{"compound": "ordered Si0.5Sn0.5", "space_group": "P63mc, No. 186", "method": "HSE06@PBE", "calculated band gap [eV]": 0.68}
{"compound": "AgBiSeCl2", "space_group": "Cmcm", "system": "on the lattice of AgBiSCl2", "method": "r2SCAN+rVV10", "calculated band gap [eV]": 1.50}
{"compound": "ordered Mn3Sn0.5Ge0.5", "space_group": "P4/mmm, No. 123", "system": "uniaxially strained by +0.5% along [100]", "method": "LDA", "remark": "not the ground state", "calculated band gap [eV]": 0.00}
{"compound": "ordered Ca0.5Ba0.5Hf0.5Zr0.5O3", "space_group": "Pm, No. 6", "method": "PBEsol", "calculated band gap [eV]": 3.51}
{"compound": "monoclinic HfO2", "method": "GW (G0W0 from PBEsol)", "calculated band gap [eV]": 5.65, "lab value": "band gap = 5.8 eV (monoclinic)"}
{"compound": "S2W", "space_group": "P63/mmc, No. 194", "system": "in the WSe2 lattice", "method": "rev-vdW-DF2", "calculated band gap [eV]": 0.63, "lab value": "unstrained S2W (P63/mmc): band gap = 1.4 eV (bulk, indirect)"}
{"compound": "Al3N8V3", "space_group": "P-6, No. 174", "system": "uniaxially strained by -0.8% along [1-100]", "method": "PBE", "calculated band gap [eV]": 0.00}
{"compound": "LuO8Ta2Y", "space_group": "C2, No. 5", "method": "HSE03", "calculated band gap [eV]": 5.43}
{"compound": "wurtzite GaN", "space_group": "P63mc", "system": "+3% biaxial strain in the (0001) plane", "method": "HSE06@PBE", "calculated band gap [eV]": 2.77, "lab value": "unstrained GaN (P63mc): band gap = 3.4 eV (bulk)"}
{"compound": "Au3Ag2In2Sn2", "space_group": "Imm2", "system": "-1.5% biaxial strain in the (100) plane", "method": "TPSS", "calculated band gap [eV]": 0.00}
{"compound": "RhTe", "space_group": "Fm-3m, No. 225", "method": "r2SCAN", "calculated band gap [eV]": 0.00}
{"compound": "AuCuSn2", "space_group": "P3m1, No. 156", "system": "+2% strain along the [0001] axis, no transverse cell relaxation", "method": "r2SCAN", "calculated band gap [eV]": 0.00}
{"compound": "AlInN3Sc", "space_group": "Cm, No. 8", "system": "-3.6% equibiaxial strain in (001)", "method": "HSE06", "calculated band gap [eV]": 2.92}
{"compound": "γ-InSe", "system": "uniaxially strained by +2% along [11-20]", "method": "HSE06@PBE", "calculated band gap [eV]": 0.66, "lab value": "unstrained InSe (rhombohedral, R3m): band gap = 1.32 eV (indirect)"}
{"compound": "GeHfO4", "space_group": "Pmmn, No. 59", "system": "in the HfZrO4 lattice", "method": "PBEsol", "calculated band gap [eV]": 0.35}
{"compound": "ordered MgGe0.5Si0.5O3", "space_group": "R3, No. 146", "system": "-2% equibiaxial strain in (0001)", "method": "PBE+D3(BJ)", "calculated band gap [eV]": 4.98}